orthorhombic Cs6SF4 in Cmcm by r²SCAN+rVV10 -> a-axis electron effective mass 0.46 mₑ, me*[001] 0.50 mₑ, me* along b 0.53 mₑ
rhombohedral Al2O3 in R3m by r2SCAN meta-GGA -> electron effective mass in the ab plane 0.37 mₑ, me*[001] 0.44 mₑ
rhombohedral Sc2Se3 in R-3m by r²SCAN+rVV10 -> electron effective mass in the ab plane 0.61 mₑ, me*[001] 0.93 mₑ
K3Cr(CN)6 in P21/c by r2SCAN meta-GGA -> a-axis electron effective mass 2.0 mₑ, me* along b 5.5 mₑ, effective mass of electrons along the ab-plane normal 5.8 mₑ
orthorhombic YSF in Pnma by r2SCAN meta-GGA -> me*[001] 1.1 mₑ, me* along b 1.9 mₑ, a-axis electron effective mass 26 mₑ
C12H9I2N3Pb in Cc by r²SCAN+rVV10 -> me* at 3° from c 1.2 mₑ, electron effective mass m* along a direction tilted 3° from the reciprocal axis a* 7.7 mₑ
orthorhombic Na5NbS4Cl2 in Amm2 by r²SCAN+rVV10 -> me* along b 1.1 mₑ, me*[001] 1.2 mₑ, a-axis electron effective mass 7.4 mₑ
orthorhombic Cs2Li14Pb3O14 in Immm by r2SCAN meta-GGA -> a-axis electron effective mass 0.46 mₑ, me* along b 0.72 mₑ, me*[001] 0.79 mₑ
monoclinic Rb3Sc2UTe6 in C2/m by r²SCAN+rVV10 -> electron m* at 5° relative to the a–b plane normal 1.0 mₑ, electron effective mass perpendicular to that direction 0.51 mₑ
triclinic KRhH2Cl8 in P-1 by r²SCAN+rVV10 -> me* at 10° from c 1.9 mₑ, effective mass mn* for electrons 4° away from [1−10] 10 mₑ, effective mass mn* for electrons 19° away from [11−1] 37 mₑ
PtC10N2H8Cl2F2 in P-1 by r²SCAN+rVV10 -> effective mass mn* for electrons 18° away from [01−1] 1.7 mₑ, effective mass mn* for electrons 11° away from [111] 3.9 mₑ, electron effective mass m* along a direction tilted 18° from the reciprocal axis a* 7.5 mₑ
monoclinic C4H10Cl4O2W in Cc by r²SCAN+rVV10 -> me*[001] 28 mₑ
orthorhombic RbNb3VCl11 in Pnma by r²SCAN+U -> me* along b 29 mₑ, a-axis electron effective mass 40 mₑ
tetragonal CdO in P4_2/mnm by r2SCAN meta-GGA -> electron effective mass in the ab plane 0.11 mₑ, me*[001] 0.060 mₑ; vs experimental value: CdO (Fm-3m): electron mass 0.14 m_e, electron mass 0.3 m_e
monoclinic Li3NdY2Se6 in C2/m by r2SCAN meta-GGA -> me* along b 0.43 mₑ, a-axis electron effective mass 0.43 mₑ, effective mass of electrons along the ab-plane normal 0.54 mₑ
rhombohedral RbLaSe2 in R-3m by r²SCAN+rVV10 -> electron effective mass in the ab plane 0.63 mₑ, me*[001] 0.69 mₑ